First-principles data

| Formula | Space group | Case | Theory | Remark | Formation energy [eV] |
|---|---|---|---|---|---|
| orthorhombic VRuCoNi | Pmmm | neutral cobalt-on-ruthenium antisite, 32-site supercell, all Δμ = 0 relative to the elemental phases | r2SCAN | doubtful | 0.18 |
| Cu2GeSTe2 | Cm | neutral Ge vacancy, 30-atom cell, from the pure elements | PET-OMat-S (machine-learned potential) | - | 0.96 |
| orthorhombic Hf₂Zr₂Al₃ | Cmmm | neutral hafnium vacancy, 28-site supercell, all Δμ = 0 relative to the elemental phases | N12 | doubtful: it includes the strain energy of another functional's geometry | 2.60 |
| orthorhombic CoPTe | Pmn2₁ | neutral cobalt-on-phosphorus antisite, 24-site supercell, all Δμ = 0 relative to the elemental phases | SevenNet-l3i5 (machine-learned potential) | - | 2.34 |